r²SCAN run on amorphous InGaZnO4, O atom (bonded to 2 In and 2 Zn; 3.84 Å from the defect) at an O vacancy (charge +2; the missing O was bonded to 1 In, 1 Ga and 2 Zn; nearest metals Zn at 2.2 Å, Zn at 2.4 Å, In at 2.4 Å, Ga at 3.0 Å and In at 3.6 Å) (remark: not checked against measurements; a learned potential made the glass; includes a lasting rearrangement of the glass; without the cell's charged background, about 0.2 eV higher per unit of positive charge; with the core hole its sign may differ) finished: initial-state O 1s core-level shift (CLS) from the mean O binding energy in the defect-free film = 0.23 eV, defect-induced initial-state shift in the O 1s binding energy of the same atom = 0.02 eV